At the AM05 level, Hf3Ir3Co3Al2In [Imm2] shows a net magnetic moment μ of 0.24 μB per atom. At the MACE-MPA-0 (machine-learned potential) level, a substitutional Pt impurity at the Zr site in ZrO2 [P42/nmc] (1/16 substitution) (remark: doubtful: it relaxed to a cell whose proportions differ from the given one's by over 8%) shows an energy of substitution of 8.58 eV. At the HSE06 hybrid DFT level, the (001) facet of Sc2S3 [Fddd] (21.8 Å slab) shows an E_vac − E_VBM of 6.07 eV. At the HSE06 hybrid DFT level, the (101) facet of α-CuAlBr4 [P-42c] (10.0 Å slab) shows an E_vac − E_VBM of 6.96 eV. According to HSE06 hybrid DFT, Pb substituting for Mg (site 2 of 6) in Mg4YCu [Cmmm] (1 in 32) has a DOS near EF (about ±0.4 eV) of 0.442 states/eV per atom. At the PET-OMat-S (machine-learned potential) level, a substitutional In impurity at the Cd site (site 1 of 3) in Cd3ZnSe2Te2 [Pmm2] (1/12 substitution) shows an energy of substitution of 0.47 eV. According to r2SCAN+SOC, the (100) facet of Tl2ZnF4 [I4/mmm] (10.3 Å slab) has a surface energy of 0.36 J/m2. According to AM05, a substitutional As impurity at the O site (next to 1 Fe) in K2NaFeO3 [Cmme] (1/12 substitution) (remark: doubtful: it includes the strain energy of another functional's geometry) has an energy of substitution of 4.22 eV. At the r2SCAN meta-GGA level, ZrTiPdIn [P4mm] shows a DOS near EF (about ±0.4 eV) of 0.986 states/eV per atom. At the r2SCAN meta-GGA level, the (100) facet of AgZn2AlSe4 [I-42m] (5.8 Å slab) shows a conduction band minimum below the vacuum level of 4.16 eV. At the SG4 level, Sn7GeSi6C2 [Pm] (remark: doubtful: it includes the strain energy of another functional's geometry) shows a formation energy per atom of 0.37 eV/atom. According to RS-DDH, H6CdI2C2N2O2 [P-1] has a calculated largest Eg near the Fermi energy of 5.031 eV and a calculated gap between the highest occupied and lowest unoccupied levels of 5.031 eV. At the HSE06 hybrid DFT level, a neutral Zn-on-Ni antisite in SrCaNiZn [R3m] (supercell of 28 atoms) shows a DOS near EF (about ±0.4 eV) of 0.561 states/eV per atom. At the MS-B86bl level, the (11-20) surface of Sc2SnN [P63/mmc] (8.2 Å film) shows a DOS near EF (about ±0.2 eV) of 0.593 states/eV per atom. According to MS-PBEl, Cd4SnSe5 [C2/m] has a DOS near EF (about ±0.4 eV) of 0.107 states/eV per atom. Measurements on bulk MgTiO3 (R-3) find a band gap of 3.7 eV (298 K). According to r2SCAN+rVV10, the (100) facet of MgTiO3 [P-1] (10.0 Å slab) has a calculated energy gap of 4.00 eV. According to HSE06 hybrid DFT, Zr2VCo3 [R-3m] has an elastic stiffness c33 of 371.4 GPa, an elastic stiffness c44 of 46.80 GPa, a Hill-averaged Poisson ratio of 0.304, an isotropic aggregate VP of 6.072 km s⁻¹, a transverse sound velocity vt of the polycrystalline aggregate of 3.220 km s⁻¹ and an elastic Debye temperature θD of 445.3 K. At the GGA-PBEsol level, MoRh3Al2 [P4/mmm] shows a calculated energy gap of 0.00 eV. According to MACE-MPA-0 (machine-learned potential), Au2Ag7Ga2 [C2/m] has a formation energy per atom of -0.03 eV/atom. According to BEEF-vdW, the (110) facet of Cr2Ta2C3 [C2/m] (8.6 Å slab) has a DOS near EF (about ±0.2 eV) of 0.750 states/eV per atom. At the PBEsol+D3 level, Zn2CdHgTe3Se [Cm] (remark: doubtful: it includes the strain energy of another functional's geometry) shows an E_mix (ref. Zn2CdHgSe4 and Zn2CdHgTe4, both I-42m) of 8.169 meV atom⁻¹. According to HSE06 hybrid DFT, Cs2MoO2S2 [C2/c] has a volume per atom of 30.4 Å³/atom. At the HSE06 hybrid DFT level, the (110) facet of Sc4Zr [I4/m] (10.1 Å slab) shows a vacuum work function of 2.95 eV. At the PET-OMAD-S (machine-learned potential) level, Rh4Ag5 [I4/mmm] shows a K0 of 158 GPa. At the r2SCAN meta-GGA level, the (10-10) facet of Sc6ZnBi2 [P-62m] (6.7 Å slab) shows a nearest-neighbor distance averaged over all atoms of 2.881 Å, a slab thickness between the outermost nuclei of 4.644 Å and a shortest interatomic distance of 2.728 Å. At the MACE-MPA-0 (machine-learned potential) level, Ti3Mo2Pt [Cmmm] shows a K0 of 171 GPa. According to WC, the (100) surface of PtSiS [Pca21] (8.6 Å film) (remark: doubtful) has a calculated smallest direct gap of 0.168 eV. At the evGW0@PBEsol level, Pb3SeTe2 [P-1] shows a calculated largest Eg near the Fermi energy of 0.677 eV and a calculated gap between the highest occupied and lowest unoccupied levels of 0.677 eV. According to r2SCAN+SOC, the (110) surface of Zr4PtCu [P4/mmm] (4.6 Å film) has a vacuum work function of 3.82 eV. At the SevenNet-l3i5 (machine-learned potential) level, S substituting for O (2-fold site) in CaGa2As2O7 [R32] (1 in 21) shows an energy of substitution of 2.42 eV. At the GGA-PBEsol level, the (11-20) surface of CaYS2 [P63/mmc] (5.8 Å film) shows a vacuum work function of 2.61 eV. At the GW (G₀W₀@PBE) level, a neutral Te-on-Zn antisite (site 6 of 7) in CdZn7SeTe7 [P1] (supercell of 32 atoms) shows a calculated largest Eg near the Fermi energy of 1.075 eV and a calculated gap between the highest occupied and lowest unoccupied levels of 1.075 eV.